{"compound": "free-standing ZrO2 slab (parent phase: monoclinic P21/c, orientation: (-111), cation layers: 6)", "system": "bare, doped with 1 La for Zr and 1 F for O per 44 Å² cell, dopants in the outermost cation layer", "method": "PBEsol on r²SCAN+rVV10 geometries", "remark": "the same calculation in r2SCAN+rVV10 missed its lab check", "segregation energy from the film's middle (negative if favorable) [eV per La]": -2.227}
{"compound": "free-standing Hf0.5Zr0.5O2 slab (parent phase: monoclinic P21/c, orientation: (001), cation layers: 6)", "system": "Hf and Zr in alternate planes, 2×1 cell, bare, doped with 1 La for Hf and 1 interstitial H per 53 Å² cell, dopants in the outermost cation layer at the face with the lower vacuum level before doping", "method": "r²SCAN on r²SCAN+rVV10 geometries", "remark": "the same calculation in r2SCAN+rVV10 missed its lab check", "segregation energy from the film's middle (negative if favorable) [eV per La]": -2.654}